Calculated properties

* isolated Ru adatom on Cu(111) with 25% Zr in the top layer: r²SCAN+rVV10 (remark: the added element's arrangement is assumed) distance to the nearest Zr atom (at the easiest hop's saddle) 2.14 Å, height above the clean surface's outermost atom (at the easiest hop's saddle) 1.39 Å, Bader charge (at the easiest hop's saddle) -0.66 e, magnitude of its Hirshfeld spin moment (at the easiest hop's saddle) 0.00 μB
* a single Zr adatom on Zr(0001): DFT (PBEsol) distance to the nearest Zr atom (at its lowest site) 2.59 Å, height above the clean surface's outermost atom (at its lowest site) 1.99 Å, magnitude of its Hirshfeld spin moment (at its lowest site) 0.07 μB